First-principles data

PBE predicts that hexagonal CoFe3Sc2 (P63/mmc) has a magnetization M of 0.96 Bohr magnetons per atom.
r2SCAN+U fit to orders predicts that orthorhombic CMnO3 (Pnma) (transition: Néel) has a Curie-Weiss temperature from energy mapping of -61 K, a spin-wave bandwidth from exchange constants fitted to magnetic orderings of 6 meV and a magnon velocity from energy mapping of 2.6 km s⁻¹. Experimentally, CMnO3 (R-3c) has a Curie-Weiss temperature of -40 K.
r2SCAN gives cubic HPd3Tl (Pm-3m) a V/N of 13.7 Å³ per atom.
r2SCAN gives VCrSi4 (P4/mmm) a V/N of 12.1 Å³ per atom.